DFT results

Cs3Au2Br (P4/mmm, tetragonal)
functional: r2SCAN
valence-band hole effective mass within the ab plane: 0.43 mₑ
hole effective mass along the c axis: 0.71 mₑ

CdH2SBr2 (Cmc2_1, orthorhombic)
functional: r2SCAN+rVV10
hole effective mass along a: 1.6 mₑ
hole effective mass along the c axis: 3.2 mₑ
hole effective mass along [010]: 8.6 mₑ

CoFeSe2 (P-4m2, tetragonal)
functional: r2SCAN+rVV10
valence-band hole effective mass within the ab plane: 1.2 mₑ
hole effective mass along the c axis: 1.8 mₑ

C15H19N (P-1, triclinic)
functional: r2SCAN+rVV10
effective mass of holes at 3° to the a-axis: 2.3 mₑ
hole eff. mass (9° from [011]): 39 mₑ

lithium borohydride monoammoniate (Pnma, orthorhombic)
functional: r2SCAN+rVV10
hole effective mass along [010]: 3.7 mₑ
hole effective mass along a: 4.0 mₑ
hole effective mass along the c axis: 7.8 mₑ

neodymium pentaphosphate (Pmna, orthorhombic)
functional: r2SCAN
hole effective mass along a: 18 mₑ
hole effective mass along the c axis: 23 mₑ

Mn2PdO6 (P-31m, trigonal)
functional: r2SCAN+U+rVV10
valence-band hole effective mass within the ab plane: 1.7 mₑ
hole effective mass along the c axis: 2.1 mₑ

Pb3IrO7 (Cmcm, orthorhombic)
functional: r2SCAN
hole effective mass along [010]: 0.39 mₑ
hole effective mass along a: 1.7 mₑ
hole effective mass along the c axis: 4.8 mₑ

K2TlVO4 (Pmmn, orthorhombic)
functional: r2SCAN
hole effective mass along the c axis: 3.1 mₑ
hole effective mass along [010]: 3.3 mₑ
hole effective mass along a: 5.7 mₑ

CuTi2O5 (C2/c, monoclinic)
functional: r2SCAN
hole effective mass along [010]: 2.3 mₑ
m_h* (4° from a*): 3.4 mₑ
effective mass of holes at 4° to the c-axis: 9.8 mₑ

complex perovskite Ca3MgNb2O9
functional: r2SCAN
hole effective mass along [010]: 13 mₑ
effective mass of holes at 10° to the a-axis: 17 mₑ
hole eff. mass (10° from ab-plane normal): 29 mₑ

C13H9NO2 (P2_1, monoclinic)
functional: r2SCAN+rVV10
hole effective mass along [010]: 8.6 mₑ